Relaxed structures from a DFT study of interstitial Pd in ScAl7N8 (Cm)

They can include metastable forms and reference structures, such as a clean host or a free molecule. Learned potentials proposed many of the starting structures, and made any amorphous part.

A periodic cell (Al28N32PdSc4, charge +1, net moment 1 μB), relaxed in DD-RSH-CAM:
65
Lattice="-5.0116 6.3218 5.4805 5.0116 6.3218 -5.4805 -5.0257 6.3218 -5.484" pbc="T T T"
Al -0.005 11.044 -8.16
N -0.621 9.483 -7.351
Al -2.503 9.483 -7.252
N -0.523 12.645 -7.278
Al -2.429 12.675 -7.256
N 2.08 9.482 -5.456
N -2.907 6.291 -5.438
Al 0.065 6.372 -5.435
N 1.978 6.363 -5.447
Al -4.993 9.482 -5.42
N -3.04 9.483 -5.416
Sc 0.02 9.483 -5.433
Sc -4.994 12.732 -5.426
N -2.906 12.674 -5.439
Sc -4.993 18.877 -5.429
Pd -4.15 15.784 -4.639
N -0.579 7.821 -4.471
N -5.59 7.947 -4.518
Al -2.452 7.879 -4.539
Al 2.572 7.929 -4.518
N -5.591 11.018 -4.518
Al -2.453 11.086 -4.54
N -0.579 11.145 -4.472
Al -2.225 14.107 -4.459
N -5.791 14.333 -4.423
N -5.782 17.274 -4.428
N -3.108 7.848 -2.761
Al -4.984 7.878 -2.765
Al -4.984 11.086 -2.765
N -3.109 11.117 -2.761
N -3.049 4.742 -2.704
Al 0.012 7.898 -2.709
N 1.95 7.917 -2.687
Al 0.012 11.067 -2.71
Al -5.02 14.24 -2.675
N -3.05 14.225 -2.708
Al 0.058 4.781 -2.618
N 1.937 4.769 -2.603
N -5.497 9.482 -2.013
Al -2.664 9.483 -2.019
N -0.614 6.353 -1.859
Al -7.391 9.483 -1.857
N -0.736 9.483 -1.927
N -0.615 12.613 -1.861
Al -2.421 3.162 -1.793
N -0.517 3.161 -1.787
Al -2.496 6.327 -1.802
Al -7.442 12.612 -1.774
N -5.535 12.639 -1.795
Al -2.497 12.639 -1.804
Al -1.086 9.483 -0.124
Al -4.944 6.27 0.042
N -3.033 6.281 0.034
N -7.319 9.486 0.036
Sc -5.135 9.485 0.008
N -2.938 9.484 -0.024
Al -2.44 4.714 0.963
Al -7.246 11.176 1.023
N -5.379 7.749 1.066
Al -2.673 7.824 1.055
Al -2.668 11.142 1.054
N -5.384 11.218 1.068
N -3.063 4.727 2.794
Al -4.953 7.863 2.862
N -3.075 7.874 2.88

A periodic cell (Al28N32PdSc4), relaxed in DD-RSH-CAM:
65
Lattice="-5.0116 6.3218 5.4805 5.0116 6.3218 -5.4805 -5.0257 6.3218 -5.484" pbc="T T T"
Al 0.06 11.06 -8.302
N -0.438 9.451 -7.553
Al -2.28 9.468 -7.502
Al 2.411 9.439 -7.429
Al -2.421 12.581 -7.302
N -0.519 12.599 -7.318
Al -2.509 15.768 -7.298
Pd -4.11 9.219 -6.133
N -2.894 6.318 -5.473
Sc -4.99 6.43 -5.479
Sc -0.135 9.44 -5.5
N 2.076 9.453 -5.471
Sc -4.991 12.479 -5.471
N -2.903 12.556 -5.477
Al -4.979 15.772 -5.48
N -3.032 15.764 -5.462
N -2.261 9.441 -5.429
N -5.559 14.23 -4.585
Al -2.461 14.159 -4.57
N -5.559 17.316 -4.584
Al -2.283 7.815 -4.509
Al -2.292 11.061 -4.517
N -0.379 11.183 -4.45
N -0.377 7.698 -4.443
Al 2.284 7.735 -4.447
N -5.882 7.887 -4.375
N -5.894 11.044 -4.368
N -3.081 4.732 -2.779
N 1.996 4.728 -2.802
N -3.075 7.872 -2.772
N -3.08 11.012 -2.778
Al -4.961 14.159 -2.818
N -3.09 14.151 -2.781
Al 0.028 4.702 -2.741
Al -5.016 7.89 -2.741
Al -5.019 11.009 -2.737
Al 0.027 11.061 -2.652
Al 0.032 7.82 -2.65
N 1.899 7.834 -2.611
N -0.719 3.116 -1.922
N -0.628 6.245 -1.899
Al -2.51 6.284 -1.86
N -5.63 9.449 -1.919
Al -2.448 9.444 -1.866
Al -2.516 12.6 -1.864
N -0.637 12.63 -1.907
N -0.546 9.441 -1.836
Al -7.43 12.635 -1.819
N -5.528 12.617 -1.829
Al -4.983 6.337 -0.005
N -3.08 6.351 -0.043
Sc -4.985 9.442 0.001
N -2.92 9.45 -0.039
Al -4.977 12.548 0.005
N -3.073 12.549 -0.04
Al -1.067 3.158 0.229
Al -2.413 7.879 0.866
Al -7.465 11.043 0.912
Al -2.414 11.019 0.869
Al -2.746 4.852 1.04
N -5.601 7.791 0.969
N -5.592 11.089 0.978
Al -4.991 7.843 2.725
N -3.005 7.847 2.671
N -3.119 4.737 2.874

A periodic cell (Al28N32PdSc4, charge -1, net moment 1 μB), relaxed in DD-RSH-CAM:
65
Lattice="-5.0116 6.3218 5.4805 5.0116 6.3218 -5.4805 -5.0257 6.3218 -5.484" pbc="T T T"
Al 0.063 11.053 -8.317
N -0.45 9.448 -7.588
Al -2.297 9.488 -7.492
Al 2.52 9.45 -7.43
Al -2.416 12.594 -7.301
N -0.507 12.562 -7.271
Al -2.515 15.766 -7.283
Pd -4.194 9.18 -6.121
Sc -4.983 6.531 -5.473
N 2.134 9.429 -5.462
N -2.23 9.505 -5.522
Sc -0.118 9.461 -5.534
Sc -5.003 12.444 -5.484
N -2.918 12.555 -5.472
Al -4.972 15.783 -5.478
N -3.025 15.767 -5.449
Al -2.363 7.881 -4.57
N -5.545 14.218 -4.606
Al -2.453 14.154 -4.568
N -5.541 17.333 -4.604
N -0.378 7.738 -4.456
Al -2.281 11.066 -4.534
Al 2.164 7.693 -4.41
N -0.366 11.17 -4.434
N -5.877 11.023 -4.328
N -6.048 7.707 -4.184
N -3.081 4.734 -2.777
Al 0.051 4.736 -2.804
N 2.011 4.757 -2.821
N -3.069 7.876 -2.764
N -3.07 11.013 -2.783
Al -4.947 14.171 -2.836
N -3.076 14.163 -2.777
Al -5.013 7.851 -2.683
Al -5 11.013 -2.712
Al -0.016 7.839 -2.64
N 1.832 7.845 -2.553
Al 0.029 11.067 -2.639
N -0.66 3.156 -2.179
N -0.635 6.245 -1.914
Al -2.505 6.278 -1.87
N -5.621 9.443 -1.898
Al -2.455 9.451 -1.855
N -5.531 12.635 -1.855
Al -2.51 12.61 -1.866
N -0.637 12.636 -1.909
N -0.564 9.458 -1.823
Al -7.432 12.638 -1.831
N -3.114 12.538 -0.066
Al -4.958 6.312 0.007
N -3.053 6.336 -0.039
Sc -4.991 9.448 0.036
N -2.922 9.451 -0.029
N -7.882 12.634 -0.008
Al -5.014 12.579 -0.03
Al -1.019 3.014 0.497
N -5.594 7.755 0.938
Al -2.399 7.879 0.867
Al -2.394 11.042 0.855
Al -7.461 11.056 0.912
N -5.595 11.136 0.928
Al -2.716 4.828 1.032
Al -4.976 7.849 2.703
N -2.998 7.851 2.663
N -3.114 4.73 2.871

A periodic cell (Al28N32PdSc4, charge -2), relaxed in DD-RSH-CAM with forces of up to 0.14 eV/Å left:
65
Lattice="-5.0116 6.3218 5.4805 5.0116 6.3218 -5.4805 -5.0257 6.3218 -5.484" pbc="T T T"
Al -0.059 11.026 -8.112
N -0.643 9.415 -7.398
Al -2.505 9.443 -7.345
Al -2.468 12.628 -7.32
N -0.584 12.644 -7.288
Al -2.511 15.782 -7.347
N -3.142 15.7 -5.567
Sc 0.019 9.273 -5.486
N 2.104 9.407 -5.472
Al -4.942 9.469 -5.46
N -3.04 9.495 -5.508
N -2.934 12.625 -5.494
Sc -5.006 12.624 -5.417
Al -1.008 6.078 -4.858
Al -2.398 11.048 -4.608
N -0.516 11.057 -4.616
Al -2.39 14.232 -4.627
N -5.602 14.343 -4.585
Al 2.753 7.923 -4.54
Al -2.694 7.972 -4.453
N -5.592 10.905 -4.55
N -5.348 17.255 -4.463
N -5.37 8.015 -4.418
N -0.848 7.85 -4.319
N 1.956 7.862 -2.783
Al -4.971 11.029 -2.771
N -3 11.024 -2.816
Al 0.083 11.022 -2.843
Al -4.952 14.258 -2.844
N -3.003 14.274 -2.829
Al 0.014 4.681 -2.673
N 1.968 4.722 -2.728
Al 0.027 7.856 -2.71
Al -4.983 7.921 -2.628
N -3.114 7.896 -2.61
N -3.235 4.715 -2.505
N -5.643 12.68 -2.311
N -0.446 12.611 -2.132
Al -2.301 12.676 -2.004
N -0.597 6.284 -1.887
N -5.654 9.487 -1.908
N -0.517 9.49 -1.873
Al -7.441 12.623 -1.943
Al -2.389 3.147 -1.836
N -0.477 3.067 -1.758
Al -2.51 6.293 -1.789
Al -2.419 9.488 -1.827
Pd -4.213 12.293 -0.582
Al -0.014 9.452 -0.054
Sc -0.102 12.646 -0.069
N -2.175 12.733 -0.097
Al -4.954 6.311 0.009
N -3.004 6.299 0.047
N -2.861 9.48 -0.008
Sc -5 9.746 0.031
N -7.877 12.587 0.023
Al -2.434 4.678 0.918
N -5.526 7.853 0.878
Al -2.437 7.92 0.921
Al -2.498 11.124 0.875
Al -7.96 10.852 1.09
N -6.162 10.741 1.41
Al -4.934 7.894 2.644
N -3.056 4.694 2.709
N -3.067 7.904 2.715

A periodic cell (Al28N32PdSc4, charge -3, net moment 1 μB), relaxed in DD-RSH-CAM:
65
Lattice="-5.0116 6.3218 5.4805 5.0116 6.3218 -5.4805 -5.0257 6.3218 -5.484" pbc="T T T"
Al 0.022 11.031 -8.092
Al -2.517 9.47 -7.372
N -0.668 9.462 -7.419
Al -2.498 15.762 -7.387
Al -2.493 12.608 -7.316
N -0.597 12.623 -7.281
N -3.014 15.674 -5.592
Sc 0.029 9.133 -5.504
Al -4.951 9.419 -5.492
N -3.054 9.496 -5.533
N -2.948 12.6 -5.485
Al -4.92 15.804 -5.521
N 2.127 9.381 -5.445
Sc -5.034 12.634 -5.274
Al -0.996 6.205 -4.813
Al 2.719 7.844 -4.579
N -5.588 10.828 -4.591
Al -2.37 11.019 -4.627
N -0.495 11.027 -4.629
Al -2.371 14.193 -4.634
N -5.601 14.44 -4.583
N -5.358 7.961 -4.435
Al -2.75 7.996 -4.428
N -4.915 17.272 -4.441
N -0.94 7.932 -4.16
Al 0.085 11.012 -2.858
N 1.882 4.742 -2.759
N 1.949 7.837 -2.79
Al -4.94 10.972 -2.825
N -2.977 10.991 -2.835
Al -4.944 14.284 -2.813
N -2.977 14.255 -2.842
Al -0.055 4.693 -2.604
Al -4.999 7.886 -2.631
N -3.145 7.886 -2.559
Al 0.019 7.873 -2.628
N -5.662 12.629 -2.607
N -3.152 4.712 -2.412
N -0.438 12.605 -2.152
N -5.656 9.47 -1.959
Al -7.398 12.63 -1.973
Al -2.287 12.625 -2.003
N -0.494 3.038 -1.781
Al -2.399 3.109 -1.793
N -0.581 6.303 -1.785
Al -2.422 9.487 -1.787
N -0.504 9.52 -1.81
Al -2.484 6.304 -1.728
Pd -4.377 12.537 -0.731
N -2.126 12.611 -0.101
Sc -0.049 12.596 -0.08
Al -4.937 6.285 0.02
N -2.961 9.509 0.014
Sc -5.128 9.742 -0.002
N -7.821 12.656 -0.023
N -2.986 6.314 0.095
Al -2.954 11.224 0.791
Al -2.424 4.655 0.928
N -5.513 7.841 0.867
Al -2.434 7.974 0.934
Al -7.972 10.887 1.106
N -6.14 10.859 1.401
Al -4.926 7.882 2.63
N -3.058 4.681 2.714
N -3.063 7.917 2.716

A periodic cell (Al28N32PdSc4, charge -2, net moment 2 μB), relaxed in DD-RSH-CAM with forces of up to 0.11 eV/Å left:
65
Lattice="-5.0116 6.3218 5.4805 5.0116 6.3218 -5.4805 -5.0257 6.3218 -5.484" pbc="T T T"
Al -0.017 10.997 -8.108
N -0.652 9.415 -7.389
Al -2.516 9.444 -7.348
Al -2.463 12.613 -7.34
N -0.578 12.613 -7.298
Al -2.516 15.782 -7.349
N -2.89 6.291 -5.456
Sc 0.056 9.165 -5.487
N 2.167 9.437 -5.476
Al -5.007 9.48 -5.487
N -3.107 9.514 -5.541
N -2.913 12.613 -5.512
Al -5.006 15.746 -5.488
N -3.106 15.712 -5.543
Sc -4.981 12.613 -5.424
Al -1.034 6.29 -4.902
Al 2.666 7.868 -4.582
Al -2.378 11.019 -4.635
N -0.501 11.038 -4.62
Al -2.377 14.208 -4.635
N -5.582 10.925 -4.532
N -5.582 14.302 -4.532
N -5.384 8.002 -4.44
Al -2.832 8.025 -4.422
N -5.379 17.225 -4.441
N -1.008 7.976 -4.207
N 1.949 4.722 -2.775
N 1.949 7.86 -2.776
Al -4.946 11.015 -2.761
N -2.98 10.99 -2.84
Al 0.071 11.01 -2.848
Al -4.946 14.212 -2.761
N -2.98 14.236 -2.84
Al 0.009 4.71 -2.691
Al 0.01 7.872 -2.691
N -3.176 4.692 -2.561
Al -5.029 7.908 -2.628
N -3.175 7.891 -2.562
N -5.682 12.614 -2.225
N -0.441 12.613 -2.126
Al -2.298 12.613 -2.014
N -0.602 6.291 -1.879
N -5.663 9.49 -1.908
Al -7.496 12.614 -1.94
Al -2.403 3.113 -1.825
N -0.499 3.092 -1.817
Al -2.514 6.292 -1.787
Al -2.404 9.47 -1.824
N -0.5 9.491 -1.817
Pd -4.225 12.614 -0.594
N -2.186 12.612 -0.078
Sc -0.111 12.614 -0.063
Al -4.957 6.292 0.012
N -3.007 6.292 0.046
N -2.844 9.469 0.005
Sc -4.956 9.739 -0.006
Al -2.426 4.685 0.927
N -5.513 7.867 0.86
Al -2.426 7.898 0.926
Al -2.344 11.035 0.899
Al -7.847 10.879 1.059
N -6.022 10.926 1.274
Al -4.941 7.895 2.632
N -3.072 4.686 2.711
N -3.072 7.897 2.711

A periodic cell (Al28N32PdSc4, charge -4, net moment 2 μB), relaxed in DD-RSH-CAM with forces of up to 0.14 eV/Å left:
65
Lattice="-5.0116 6.3218 5.4805 5.0116 6.3218 -5.4805 -5.0257 6.3218 -5.484" pbc="T T T"
Al 0.013 11.023 -8.08
N -0.659 9.446 -7.4
Al -2.495 15.76 -7.377
Al -2.509 9.457 -7.349
Al -2.492 12.612 -7.282
N -0.596 12.62 -7.27
N -3.022 15.69 -5.586
Sc 0.042 9.105 -5.49
Al -4.954 9.407 -5.505
N -3.06 9.486 -5.532
N -2.965 12.605 -5.46
Al -4.915 15.825 -5.539
N 2.145 9.387 -5.439
Sc -5.079 12.626 -5.192
Al -1.045 6.223 -4.94
Al 2.697 7.821 -4.577
N -5.564 10.778 -4.572
Al -2.381 11.013 -4.632
N -0.499 11.023 -4.643
Al -2.38 14.203 -4.633
N -5.582 14.492 -4.592
N -5.355 7.942 -4.441
Al -2.777 7.996 -4.421
N -4.933 17.285 -4.434
N -0.97 7.917 -4.161
Al 0.072 11.007 -2.872
N -5.791 12.638 -2.879
N 1.949 7.83 -2.772
N -2.964 10.976 -2.842
Al -4.958 14.257 -2.804
N -2.98 14.251 -2.832
N 1.928 4.737 -2.71
Al -4.95 11.015 -2.743
Al -0.04 4.721 -2.649
Al 0.01 7.846 -2.634
Al -5.01 7.884 -2.63
N -3.155 7.874 -2.554
N -3.162 4.705 -2.412
N -0.446 12.612 -2.172
N -5.664 9.453 -1.955
Al -7.408 12.63 -2.024
Al -2.296 12.599 -2.015
Al -2.398 3.112 -1.786
N -0.498 3.056 -1.804
N -0.575 6.297 -1.759
Al -2.417 9.476 -1.795
N -0.501 9.514 -1.828
Al -2.473 6.294 -1.727
Pd -4.211 12.641 -0.574
N -2.1 12.558 -0.082
Sc -0.044 12.598 -0.096
N -7.867 12.674 -0.063
Al -4.932 6.293 0.024
N -2.921 9.491 0.007
Sc -5.092 9.804 -0.004
N -2.978 6.309 0.098
N -5.523 7.861 0.853
Al -2.401 7.959 0.95
Al -2.86 11.149 0.859
Al -2.386 4.657 0.954
Al -7.984 10.896 1.109
N -6.164 10.927 1.385
Al -4.94 7.899 2.613
N -3.08 4.664 2.715
N -3.085 7.936 2.712

A periodic cell (Al28N32PdSc4, charge -4), relaxed in DD-RSH-CAM:
65
Lattice="-5.0116 6.3218 5.4805 5.0116 6.3218 -5.4805 -5.0257 6.3218 -5.484" pbc="T T T"
Al 0.019 11.041 -8.092
Al -2.52 9.478 -7.369
N -0.691 9.509 -7.423
Al -2.501 15.763 -7.385
Al -2.502 12.604 -7.301
N -0.599 12.636 -7.277
N -3.006 15.686 -5.597
Sc 0.025 9.096 -5.535
Al -4.93 9.387 -5.521
N -3.042 9.484 -5.524
N -2.962 12.602 -5.473
Al -4.91 15.812 -5.511
N 2.129 9.384 -5.433
Sc -5.075 12.641 -5.171
Al -1.044 6.217 -4.943
Al 2.735 7.854 -4.566
N -5.568 10.759 -4.622
Al -2.384 11.024 -4.622
N -0.515 11.028 -4.627
Al -2.367 14.197 -4.648
N -5.571 14.489 -4.538
N -5.353 7.948 -4.433
Al -2.736 7.991 -4.423
N -4.898 17.292 -4.44
N -0.923 7.895 -4.151
Al 0.071 11.005 -2.866
N -5.796 12.585 -2.908
N -2.931 14.265 -2.869
N 1.948 7.832 -2.783
Al -4.964 10.973 -2.846
N -2.997 10.992 -2.815
N 1.872 4.747 -2.745
Al -4.94 14.21 -2.668
Al -0.071 4.72 -2.612
Al -4.996 7.892 -2.628
N -3.143 7.88 -2.565
Al 0.01 7.857 -2.608
N -3.15 4.708 -2.406
N -0.451 12.605 -2.158
N -5.653 9.478 -1.954
Al -7.396 12.634 -2.018
Al -2.301 12.642 -2.012
N -0.497 3.043 -1.803
Al -2.406 3.098 -1.783
Al -2.421 9.476 -1.78
N -0.508 9.519 -1.808
Al -2.473 6.298 -1.717
N -0.582 6.305 -1.742
Pd -4.25 12.653 -0.606
N -2.123 12.6 -0.071
Sc -0.047 12.594 -0.089
N -7.861 12.676 -0.056
Al -4.93 6.28 0.023
N -2.932 9.47 0.011
Sc -5.114 9.771 0.009
N -2.979 6.308 0.102
N -5.503 7.846 0.849
Al -2.918 11.163 0.806
Al -2.393 4.658 0.949
Al -2.39 7.959 0.961
Al -7.974 10.891 1.114
N -6.15 10.915 1.383
Al -4.939 7.885 2.616
N -3.082 4.664 2.717
N -3.082 7.931 2.719

A periodic cell (Al28N32PdSc4), relaxed in HSE06:
65
Lattice="-5.0116 6.3218 5.4805 5.0116 6.3218 -5.4805 -5.0257 6.3218 -5.484" pbc="T T T"
Al -0.006 11.011 -8.217
N -0.615 9.45 -7.399
Al -2.507 9.447 -7.297
Al -2.42 12.634 -7.301
N -0.516 12.617 -7.309
Pd -4.108 15.519 -6.127
Al 0.027 6.339 -5.488
N -3.032 9.442 -5.461
Sc 0.027 9.442 -5.478
Al -4.977 9.451 -5.483
N 2.091 9.45 -5.52
Al 0.034 12.546 -5.478
N -2.89 12.637 -5.474
Sc -4.987 12.759 -5.481
Sc -4.988 18.795 -5.47
Al -2.464 7.839 -4.571
N -5.558 7.906 -4.589
Al 2.598 7.878 -4.617
N -5.558 10.998 -4.588
Al -2.455 11.04 -4.569
N -0.59 7.792 -4.51
N -0.58 11.087 -4.501
Al -2.282 14.135 -4.509
N -5.887 14.209 -4.372
N -5.902 17.373 -4.363
N -3.081 4.69 -2.78
Al -4.961 7.832 -2.82
N -3.089 7.829 -2.781
Al 0.024 7.844 -2.753
N 2.009 7.846 -2.81
Al -4.95 11.065 -2.824
N -3.078 11.055 -2.779
N -3.074 14.194 -2.773
Al 0.032 11.021 -2.738
Al -5.013 14.211 -2.741
Al 0.025 4.736 -2.647
N 1.893 4.735 -2.604
N -5.442 9.451 -2.076
Al -7.286 9.471 -2.029
Al -2.451 3.122 -1.868
Al -2.515 6.278 -1.863
N -0.637 6.307 -1.906
Al -2.609 9.439 -1.943
N -0.721 9.438 -1.916
Al -2.508 12.606 -1.86
N -0.626 12.565 -1.897
N -0.549 3.118 -1.834
Al -7.433 12.582 -1.824
N -5.53 12.6 -1.838
N -3.073 6.228 -0.043
N -7.274 9.442 0.048
Sc -5.147 9.439 -0.021
N -2.946 9.455 0.01
N -7.911 12.556 0.002
N -3.082 12.674 -0.047
Al -1.071 9.485 0.23
Al -2.415 4.7 0.867
N -5.385 7.698 1.039
Al -2.737 7.738 1.032
Al -7.302 11.063 0.964
N -5.387 11.182 1.032
Al -2.759 11.174 1.039
N -3.014 4.73 2.677
Al -4.98 7.821 2.836
N -3.111 7.836 2.871

A periodic cell (Al28N32PdSc4, charge +2, atomic moments summing to 1.7 μB), relaxed in r2SCAN with forces of up to 0.28 eV/Å left:
65
Lattice="-5.0116 6.3218 5.4805 5.0116 6.3218 -5.4805 -5.0257 6.3218 -5.484" pbc="T T T"
Al -0.072 11.15 -8.11
N -0.616 9.482 -7.409
Al -2.52 9.483 -7.278
Al -2.458 12.689 -7.267
N -0.547 12.7 -7.25
N -2.916 6.3 -5.455
N 1.985 6.364 -5.468
Sc 0.016 9.482 -5.453
N 2.08 9.483 -5.463
Sc -4.994 12.689 -5.452
N -2.916 12.665 -5.454
Sc -4.994 18.919 -5.453
Al 0.07 6.367 -5.431
Al -4.975 9.481 -5.43
N -3.024 9.482 -5.439
N -0.584 7.822 -4.479
Al -2.46 7.883 -4.545
Al 2.569 7.93 -4.522
N -5.593 7.97 -4.509
N -5.592 10.994 -4.51
Al -2.458 11.082 -4.545
N -0.583 11.143 -4.479
Al -2.244 14.122 -4.527
N -5.751 14.287 -4.433
N -5.751 17.321 -4.433
Pd -4.124 15.804 -4.1
Al -4.989 7.911 -2.756
N -3.103 7.875 -2.754
Al -4.989 11.054 -2.757
N -3.103 11.091 -2.754
N -3.066 4.728 -2.736
Al 0.02 7.894 -2.717
N 1.934 7.906 -2.708
Al 0.021 11.071 -2.716
N -3.066 14.236 -2.737
Al 0.061 4.772 -2.645
N 1.951 4.773 -2.635
Al -5.084 14.136 -2.629
N -5.566 9.483 -1.978
Al -2.584 9.483 -1.98
N -0.623 6.337 -1.893
Al -7.463 9.481 -1.862
N -0.652 9.482 -1.88
N -0.624 12.627 -1.893
Al -2.398 3.16 -1.772
N -0.505 3.161 -1.795
Al -2.493 6.341 -1.826
Al -7.47 12.598 -1.788
N -5.559 12.586 -1.77
Al -2.494 12.624 -1.825
Al -0.941 9.483 -0.065
Al -4.941 6.277 0.05
N -3.027 6.278 0.011
N -7.461 9.483 0.03
Sc -5.077 9.481 0.001
N -2.867 9.482 -0.016
Al -2.442 4.713 0.959
N -5.4 7.76 1.048
Al -2.646 7.824 1.022
Al -2.646 11.139 1.022
Al -7.256 11.165 0.954
N -5.401 11.204 1.047
N -3.077 4.735 2.773
Al -4.95 7.871 2.837
N -3.06 7.872 2.845

A periodic cell (Al28N32PdSc4), relaxed in DD-RSH-CAM:
65
Lattice="-5.0116 6.3218 5.4805 5.0116 6.3218 -5.4805 -5.0257 6.3218 -5.484" pbc="T T T"
Al -0.008 11.009 -8.218
N -0.618 9.449 -7.4
Al -2.509 9.447 -7.298
Al -2.418 12.635 -7.3
N -0.517 12.617 -7.309
Pd -4.11 15.541 -6.133
Al 0.028 6.337 -5.486
N -3.032 9.442 -5.462
Sc 0.026 9.442 -5.48
N 2.091 9.449 -5.519
Al -4.979 9.45 -5.48
Al 0.035 12.548 -5.476
N -2.894 12.639 -5.473
Sc -4.99 12.752 -5.479
Sc -4.991 18.8 -5.471
Al -2.461 7.837 -4.57
N -5.559 7.908 -4.585
Al 2.598 7.879 -4.615
N -5.559 10.995 -4.584
Al -2.453 11.043 -4.568
N -0.59 7.791 -4.511
N -0.58 11.089 -4.503
Al -2.283 14.136 -4.509
N -5.882 14.209 -4.375
N -5.894 17.366 -4.368
N -3.08 4.69 -2.778
Al -4.961 7.837 -2.818
N -3.09 7.829 -2.781
Al 0.021 7.843 -2.756
N 2.006 7.847 -2.81
Al -4.951 11.06 -2.821
N -3.081 11.054 -2.779
N -3.075 14.194 -2.772
Al 0.026 4.739 -2.652
Al 0.028 11.024 -2.741
Al -5.016 14.212 -2.741
N 1.893 4.737 -2.606
N -5.45 9.451 -2.072
Al -7.292 9.468 -2.022
Al -2.448 3.122 -1.866
Al -2.516 6.278 -1.864
N -0.637 6.308 -1.907
Al -2.601 9.439 -1.948
N -0.719 9.438 -1.922
Al -2.51 12.606 -1.86
N -0.628 12.566 -1.899
N -0.546 3.119 -1.836
Al -7.432 12.581 -1.822
N -5.53 12.599 -1.838
N -3.073 6.227 -0.04
Sc -5.147 9.44 -0.02
N -2.936 9.453 0.009
N -7.914 12.556 0.004
N -3.08 12.672 -0.043
N -7.273 9.441 0.052
Al -1.067 9.48 0.229
Al -2.414 4.698 0.869
N -5.389 7.698 1.038
Al -2.728 7.735 1.034
Al -7.303 11.061 0.963
N -5.391 11.183 1.03
Al -2.746 11.173 1.04
N -3.016 4.728 2.679
Al -4.979 7.82 2.831
N -3.113 7.834 2.87

A periodic cell (Al28N32PdSc4, charge +1, atomic moments summing to 0.8 μB), relaxed in r2SCAN with forces of up to 0.30 eV/Å left:
65
Lattice="-5.0116 6.3218 5.4805 5.0116 6.3218 -5.4805 -5.0257 6.3218 -5.484" pbc="T T T"
Al 0.023 11.092 -8.249
N -0.494 9.482 -7.507
Al 2.329 9.482 -7.51
Al -2.388 9.483 -7.351
Al -2.431 12.613 -7.258
N -0.522 12.642 -7.279
N -2.314 9.485 -5.458
Sc -0.126 9.485 -5.481
N 2.067 9.484 -5.525
N -2.89 6.347 -5.442
N 1.979 6.292 -5.44
Sc -4.981 6.434 -5.424
Sc -4.981 12.533 -5.426
N -2.892 12.616 -5.44
Al -4.99 15.804 -5.419
N -3.04 15.804 -5.417
Pd -4.132 9.465 -4.644
Al -2.238 7.79 -4.456
Al -2.245 11.171 -4.455
Al -2.451 14.204 -4.54
N -5.587 14.261 -4.526
N -5.587 17.348 -4.526
N -0.369 7.748 -4.408
Al 2.328 7.845 -4.427
N -5.799 8.025 -4.405
N -5.792 10.939 -4.409
N -0.374 11.218 -4.406
N -3.113 4.803 -2.764
Al -4.987 14.194 -2.769
N -3.112 14.161 -2.764
Al 0.014 4.742 -2.707
N 1.946 4.732 -2.692
Al -5.006 7.924 -2.668
N -3.043 7.897 -2.694
Al -5.002 11.039 -2.671
N -3.042 11.069 -2.692
Al 0.054 7.867 -2.607
N 1.932 7.876 -2.599
Al 0.055 11.099 -2.607
N -0.751 3.161 -1.949
N -0.613 6.289 -1.859
N -5.634 9.483 -1.865
N -0.612 12.678 -1.857
Al -2.492 6.31 -1.795
Al -7.513 9.483 -1.771
Al -2.424 9.483 -1.787
N -0.521 9.483 -1.78
N -5.532 12.644 -1.8
Al -7.44 12.673 -1.779
Al -2.491 12.654 -1.794
Al -1.079 3.161 -0.141
Al -4.949 6.369 0.039
N -3.033 6.352 0.04
N -2.921 9.482 0.03
Al -4.947 12.595 0.036
Sc -4.989 9.483 0.053
Al -7.463 11.082 0.941
N -5.59 7.813 1.012
Al -2.437 7.921 0.961
Al -2.438 11.044 0.961
N -5.59 11.153 1.011
Al -2.68 4.799 1.052
Al -4.997 7.902 2.773
N -3.065 7.912 2.788
N -3.077 4.767 2.88

A periodic cell (Al28N32PdSc4, charge -1, atomic moments summing to 0.6 μB), relaxed in r2SCAN with forces of up to 0.30 eV/Å left:
65
Lattice="-5.0116 6.3218 5.4805 5.0116 6.3218 -5.4805 -5.0257 6.3218 -5.484" pbc="T T T"
Al -0.029 11.002 -8.113
Al -2.512 9.439 -7.354
N -0.645 9.402 -7.398
Al -2.467 12.612 -7.343
N -0.576 12.619 -7.304
Al -2.519 15.771 -7.346
N -3.129 15.699 -5.551
Sc 0.024 9.267 -5.484
N 2.115 9.395 -5.474
Al -4.966 9.475 -5.478
N -3.063 9.499 -5.527
N -2.918 12.614 -5.514
Sc -4.992 12.61 -5.442
Al -1.039 6.177 -4.969
Al -2.401 11.037 -4.622
N -0.521 11.051 -4.612
Al -2.393 14.209 -4.633
Al 2.743 7.91 -4.529
Al -2.744 7.988 -4.451
N -5.605 10.915 -4.537
N -5.605 14.297 -4.543
N -5.394 17.217 -4.452
N -5.38 8.012 -4.43
N -0.877 7.868 -4.313
N 1.947 4.715 -2.769
N 1.945 7.853 -2.785
Al -4.974 11.005 -2.777
N -3.003 11.009 -2.823
Al 0.074 11.002 -2.84
Al -4.956 14.218 -2.8
N -3.005 14.246 -2.829
Al 0.009 4.691 -2.679
Al 0.02 7.854 -2.708
Al -4.991 7.903 -2.63
N -3.124 7.887 -2.605
N -3.191 4.688 -2.55
N -5.673 12.635 -2.164
N -0.437 12.607 -2.119
Al -2.284 12.652 -2.03
N -0.601 6.283 -1.896
N -5.66 9.477 -1.914
N -0.513 9.474 -1.857
Al -7.515 12.61 -1.938
Al -2.407 3.116 -1.824
N -0.498 3.08 -1.791
Al -2.505 6.282 -1.798
Al -2.414 9.473 -1.833
Pd -4.179 12.329 -0.631
Sc -0.11 12.622 -0.058
Al -4.961 6.299 0.001
N -3.016 6.284 0.035
Al -0.003 9.416 -0.033
N -2.846 9.471 -0.008
Sc -4.968 9.704 0.005
N -7.905 12.592 0.015
N -2.23 12.673 -0.049
Al -2.45 4.673 0.915
N -5.526 7.852 0.872
Al -2.446 7.893 0.917
Al -2.354 11.043 0.911
Al -7.884 10.859 1.066
N -6.053 10.864 1.307
Al -4.942 7.898 2.641
N -3.067 4.682 2.707
N -3.073 7.891 2.71
